* monoclinic MnFe3 (C2/m, no. 12): PET-OMat-S (machine-learned potential) lowest ω_opt(Γ) (< 0 if imaginary) 119.5 cm⁻¹
* Mg2CdZnS4 (R3m), Cl substituting for S (next to 3 Mg and 1 Zn), 1 in 16: PET-OMat-S (machine-learned potential) energy of substitution 0.2 eV
* In2GaN3 (P3m1), neutral N vacancy (site 5 of 6), 36-atom cell, from the pure elements: DFT (PBEsol) ΔE_f 1.4 eV
* monoclinic In2GaAl2As5 (Cm, no. 8), (010) slab, 6.2 Å thick: HSE06@PBE theoretical band-gap energy 0.9 eV
* trigonal Mg3Zn3S5Se (P3m1, no. 156), neutral S vacancy (site 3 of 5), 36 atoms/cell: r2SCAN+rVV10 theoretical width of the largest electronic gap close to E_F 2.022 eV, theoretical energy gap between occupied and unoccupied states 2.022 eV
* monoclinic Cd5S3Se2 (Cm, no. 8), Bi substituting for Se (site 2 of 2), x_Bi = 25%: WC (remark: doubtful) M_tot per cell 0.197 μB, largest local magnetic moment (spin contribution) 0.037 μB
* orthorhombic Y2ScAl3N6 (Pmmm, no. 47): DFT (PBE) V/N 12 Å³/atom
* Zr8N8Cl6IBr, 2D sheet: DFT (PBEsol) (remark: doubtful) conduction band minimum below the vacuum level 4.7 eV